With PBEsol ΔSCF on HSE06 geometries, we obtain for a Si atom (bonded to 3 Si at 2.35 to 2.48 Å; 2.1 Å from the defect's centre; 2.4 Å into the Si from the interface) at a Si vacancy (charge 0; 3.4 Å into the Si from the interface) in a stack of pseudomorphic Si0.5Ge0.5 on Si(001) (remark: atoms' shifts narrowly missed their lab check; one small model of the interface; the frozen core made Si's shifts 12% too large in test molecules) a ΔEB(Si 2p) relative to the same atom in the defect-free system of -0.12 eV, a Si 2p ΔBE, initial-state part (with defect minus without, same atom) of 0.36 eV and a core-hole screening contribution to the Si 2p shift with respect to the same atom in the absence of the defect of -0.48 eV.
Calculations on Sc on Si's site next to interstitial O in 4H-SiC (P63mc) (in its lowest form at each charge) with DD-r2SCAN (remark: not checked against measurements) yield a lowest eigenvalue of the elastic dipole tensor in charge state 0 (positive for lattice expansion) of 10.7 eV, an intermediate principal elastic dipole component, charge 0 (sign convention: positive = expansive) of 26.8 eV and a largest principal value of the elastic dipole tensor in charge state 0 (positive for lattice expansion) of 45.3 eV.
Calculations on vanadium (V, which isn't a vacancy) on Ti's site in anatase TiO2 (I41/amd) (net spin 1 μB at charge 0 and 2 μB at charge -1) with HSE06 + one-dimensional multiphonon theory (remark: such values missed their lab check badly, and real capture can be far faster) yield an electron capture cross-section σn at 300 K via direct multiphonon emission, defect charge q = 0 before capture of 2.1e-14 cm², an electron capture cross-section σn at 150 K via direct multiphonon emission, defect charge q = 0 before capture of 3.1e-14 cm², an electron capture cross-section σn at 450 K via direct multiphonon emission, defect charge q = 0 before capture of 1.7e-14 cm², a nonradiative electron capture coefficient at 300 K, direct multiphonon emission, for a center initially in charge state 0 of 2.7e-07 cm³/s and a thermal activation energy of σn near 300 K, electron capture at q = 0 of -0.01 eV.
With r2SCAN meta-GGA, we obtain for Li in an interstitial position in TaB₂ (P6/mmm, hexagonal) (remark: not checked against measurements; the ideal crystal is unstable in this method; it pushes an atom of B off its site) a dissolution energy of Li, referenced to bulk Li of 5.88 eV.